First-principles data

1. Ca4Bi2Sb (calcium bismuth antimonide) (I-42d): LDA average DOS within approximately ±0.4 eV of the Fermi level 0.612 states/eV per atom
2. SnGe4C (Cm), substitutional In on the Ge site (next to 1 C), 12.5% In substitution: r2SCAN average DOS within approximately ±0.4 eV of the Fermi level 0.159 states/eV per atom
3. La2ReO5 (lanthanum rhenium oxide) (I4/m), (100) surface, t_film = 8.9 Å: vdW-DF2 CBM depth below vacuum 2.1 eV
4. Ru-Co-Ni compound Ru2CoNi (Pmmm): PBEsol+DMFT largest paramagnetic-state d-shell local moment at long times 0.529 μ_B, maximum equal-time d-shell moment 1.575 μ_B, ratio of the quasiparticle effective mass to the band mass 1.560
5. La-Rh-Cu-In compound La3Rh2CuIn3 (P-62m), (10-10) surface, t_film = 19.5 Å: HSE06 workfunction 2.6 eV
6. Mg2Zn5Te7 (magnesium zinc telluride) (Imm2), neutral Mg vacancy defect, 28-atom supercell, referenced to the pure elements: HSE06 (remark: doubtful: it includes the strain energy of another functional's geometry) formation enthalpy 4.2 eV
7. SrCaCu2P2 (P-3m1), (11-20) surface, 8.0 Å film: PBEsol calculated energy gap 0.7 eV
8. TaSn2Se6 (C2/m): MS-PBEl (remark: doubtful: it includes the strain energy of another functional's geometry) formation energy -0.4 eV/atom
9. Pb4SeTe3 (Pmmm), neutral Pb vacancy defect (site 3 of 3), 32-atom supercell, referenced to the pure elements: r2SCAN (remark: doubtful) formation enthalpy 2.3 eV
10. Be2SnSiP4(100) slab (I-4), t_film = 5.2 Å: r2SCAN VBM depth below vacuum 5.0 eV
11. Pd-Au-Cu-Sn compound PdAu3Cu3Sn5 (Cm): LDA average DOS within approximately ±0.4 eV of the Fermi level 0.375 states/eV per atom
12. Ag2ClBr(110) slab (I-42d), t_film = 10.6 Å: HSEsol calculated energy gap 2.7 eV
13. wurtzite GaN (P63mc), substitutional vanadium on the Ga site, substituted fraction x = 1/24: HSE03 (remark: doubtful) calculated max. energy gap near E_F 2.014 eV; vs lab value: undoped GaN (wurtzite, P63mc): band gap = 3.3 eV
14. Hf3Zr6N (hafnium zirconium nitride) (Cmc21): r2SCAN a 9.723 Å, unit-cell parameter b 16.95 Å, unit-cell parameter c 5.141 Å, ρ 8.601 g/cm³, nearest-neighbor distance averaged over all atoms 2.517 Å, shortest interatomic distance 2.210 Å
15. Mo3B2 (molybdenum boride) (P4/mbm), substitutional Y on the Mo site (12-fold site), 8.33% Y substitution: r2SCAN a 6.087 Å, unit-cell parameter c 3.176 Å, mean dopant–neighbour distance over the 12 closest atoms 2.712 Å, ΔV_atom/V_atom 3.552 %
16. Ni-Cu compound Ni7Cu2 (P-62m): HSE06 net magnetization 0.6 μB per atom
17. Hf-Ag-Zn compound HfAgZn, (100)-cut slab, thickness: approx. 8 Å, indexing: ordered cell, substitution: Pd for outermost Ag: r2SCAN workfunction 4.0 eV
18. HfZr2NbN4 (hafnium zirconium niobium nitride) (P4/mmm), (110) surface, t_film = 6.7 Å: PBEsol E_surf 1.6 J/m2
19. Rb2PdCl4F2 (C2/m), Ni substituting for Pd, 1 in 4: PBEsol+DMFT largest paramagnetic-state d-shell local moment at long times 0.056 μ_B, maximum equal-time d-shell moment 1.147 μ_B
20. Sc-Ir-Pt-Zn compound Sc4IrPt2Zn (R-3m), neutral Sc vacancy defect (8-fold site), supercell of 32 atoms: PBEsol average DOS within approximately ±0.4 eV of the Fermi level 0.520 states/eV per atom
21. AuCu5 (Cmmm), (010) surface, 11.0 Å film: PBEsol (remark: doubtful) average DOS within approximately ±0.2 eV of the Fermi level 0.284 states/eV per atom
22. Pt-Pd-In compound Pt2PdIn4 (R-3m), (10-11) surface, t_film = 7.2 Å: HISS (remark: doubtful: the k-mesh, or the interpolation on it, may be too coarse) average DOS within approximately ±0.2 eV of the Fermi level 0.357 states/eV per atom
23. ScPd5Si (scandium palladium silicide) (P4/mmm), neutral interstitial Sc, 28-atom supercell, referenced to the pure elements: r2SCAN+SOC (remark: doubtful: it includes the strain energy of another functional's geometry) formation enthalpy -0.6 eV
24. Co-Cu-Al compound CoCu5Al4 (C2/m), (010) surface, t_film = 5.9 Å: PBEsol average DOS within approximately ±0.2 eV of the Fermi level 0.576 states/eV per atom, largest single-site spin moment (m_max) 0.856 μ_B
25. CdZn6O7 (cadmium zinc oxide) (Imm2), neutral O vacancy defect (site 4 of 4), 28-atom supercell, referenced to the pure elements: PBEsol formation enthalpy 2.7 eV
26. MgSc2InN (P4/mmm), neutral In-on-Sc antisite, 30-atom cell, from the pure elements: r2SCAN formation enthalpy 3.0 eV
27. NbW2S3Se3 (P3m1), neutral W vacancy (site 2 of 2), 36-atom cell: HSE03 (remark: doubtful: the cells may differ in a second way, such as a distortion that only some of them made, so their differences needn't come from the stated change) average DOS within approximately ±0.4 eV of the Fermi level 0.388 states/eV per atom
28. Ga2Al4AsSb5 (Pmm2), substitutional Ge on the Ga site, substituted fraction x = 1/8: PBEsol (remark: doubtful) ΔE_sub 1.0 eV
29. Rh5Zn4Si (rhodium zinc silicide) (P4/mmm), (101) surface, t_film = 8.7 Å: r2SCAN nearest-neighbor distance averaged over all atoms 2.475 Å, film thickness (nucleus to nucleus) 8.020 Å, shortest interatomic distance 2.298 Å
30. Ti6Si2C (P-62m): WC (remark: doubtful: it includes the strain energy of another functional's geometry) formation energy -0.7 eV/atom
31. Rh-Ga compound Rh3Ga5 (P-1), substitutional Al on the Ga site (site 2 of 5), substituted fraction x = 1/20: PBEsol average DOS within approximately ±0.4 eV of the Fermi level 0.293 states/eV per atom
32. LiRhS2 (P-3m1): r2SCAN atomic volume 16 Å³/atom